| compound | space group | case | method | remark | γ_surf [J/m2] |
|---|---|---|---|---|---|
| Co3Fe4 | I4/mmm, No. 139 | (100) slab, 4.2 Å thick film | EAM (force field) | - | 1.9 |
| Ag5Cu2 | C2/m, No. 12 | (100) slab, 4.7 Å thick film | DFT-LDA | doubtful: it includes the strain energy of another functional's geometry | 1.7 |
| CsVO3 (cesium metavanadate) | Pbcm, No. 57 | (010) slab, 18.2 Å thick film | r2SCAN meta-GGA | - | 0.2 |
| IrIn2O6 | P42/mnm | (001) surface, 9.8 Å film | r2SCAN meta-GGA | - | 1.7 |
| CoPtNi3 | R3m | (11-20) surface, 7.7 Å film | EAM (force field) | - | 2.3 |
| C4SiTa2Zr | P3m1, No. 156 | (11-20) slab, 8.4 Å thick film | DFT (PBEsol) | - | 1.8 |
| Co4Ni | Immm | (001) surface, 18.3 Å film | DFT (PBEsol) | - | 3.0 |
| CoFeNi2 | P-3m1, No. 164 | (11-20) slab, 3.7 Å thick film | PET-OMat-S (machine-learned potential) | - | 2.4 |
| F6FrMnRb | F-43m, No. 216 | (110) slab, 9.4 Å thick film | r2SCAN meta-GGA | - | 0.2 |
| Cd4S5Sn | I4/mmm, No. 139 | (100) slab, 7.7 Å thick film | r2SCAN meta-GGA | - | 0.5 |
| TiZn | P4/mmm, No. 123 | (101) slab, 18.0 Å thick film | MS-B86bl | doubtful: it includes the strain energy of another functional's geometry | 1.9 |
| CoNiPd | C2/m, No. 12 | (100) slab, 21.3 Å thick film | EAM (force field) | - | 1.7 |
| PtRh4Ti5 | P4/mmm, No. 123 | (101) slab, 11.4 Å thick film | OFR2 | doubtful: it includes the strain energy of another functional's geometry | 2.3 |
| AuIn4Sb | R-3m | (11-20) surface, 4.6 Å film | r²SCAN+SOC | doubtful: it includes the strain energy of another functional's geometry | 0.5 |
| CoPd2 | C2/m, No. 12 | (001) slab, 5.9 Å thick film | r2SCAN meta-GGA | doubtful: this method may have relaxed the cell to another structure than the given one | 1.3 |
| Ti2W3 | R-3m, No. 166 | (0001) slab, 9.1 Å thick film | EAM (force field) | - | 1.8 |
| ordered Hg0.5Zn0.5Se | I-42d, No. 122 | (110) slab, 10.4 Å thick film | MACE-MPA-0 (machine-learned potential) | - | 0.2 |
| GaRu2V2 | Cmcm, No. 63 | (110) slab, 5.9 Å thick film | DFT (PBEsol) | - | 2.9 |
| InGaN2 | Pmc21 | (010) surface, 11.6 Å film | PET-OMAD-S (machine-learned potential) | - | 1.5 |
| FeV2 | P-3m1, No. 164 | (10-10) slab, 14.0 Å thick film | HISS | doubtful: it includes the strain energy of another functional's geometry | 3.7 |
| CaGe2Pd4 | P42/mnm, No. 136 | (001) slab, 7.7 Å thick film | r²SCAN-L | doubtful: it includes the strain energy of another functional's geometry | 1.2 |
| ordered Hf0.5Ti0.5NiSi | Pmn21, No. 31 | (100) slab, 7.4 Å thick film | r2SCAN meta-GGA | - | 2.7 |
| VTlF2 | R-3m | (11-20) surface, 6.5 Å film | CHGNet 0.3.0 (machine-learned potential) | - | 0.5 |
| Fe2MoPt3 | P4/mmm, No. 123 | (110) slab, 3.8 Å thick film | HSE06 hybrid DFT | doubtful: it includes the strain energy of another functional's geometry | 2.2 |